DFT results

Q: What does r2SCAN meta-GGA give for a (0 0 1) slab of NdP5 [No. 11] (5.2 Å film)?
A: The highest spin moment of any atom is 2.837 Bohr magnetons.

Task: estimate the r2SCAN meta-GGA result for the (110) surface of NpO2 [Fm-3m] (7.5 Å film).
Answer: highest spin moment of any atom 3.037 Bohr magnetons

Q: What does r2SCAN meta-GGA give for Si20C19Br [No. 156]?
A: The highest spin moment of any atom is 0.163 Bohr magnetons.

Task: estimate the DFT (PBEsol) result for a (11-20)-oriented slab of CrFrSe2 (about 8 Å thick (on the ordered crystal's own axes), with Cs for the outermost Fr).
Answer: highest spin moment of any atom 3.070 Bohr magnetons

Task: estimate the DFT (PBEsol) result for an As dopant on a Se site in lithium hydrogen selenide (LiHSe) [No. 9] (1 in 24) (remark: doubtful: the result may have an error that comes from the set-up or the analysis).
Answer: highest spin moment of any atom 0.086 Bohr magnetons

Q: What does DFT (PBEsol) give for GaMoO3 [No. 15] (remark: not the ground state)?
A: The highest spin moment of any atom is 1.861 Bohr magnetons.

Q: What does r2SCAN meta-GGA give for MoZnF6 [No. 12]?
A: The highest spin moment of any atom is 1.257 Bohr magnetons.

Q: What does HSE06 hybrid DFT give for CrRbCl3 [No. 15] (remark: not the ground state)?
A: The highest spin moment of any atom is 3.603 Bohr magnetons.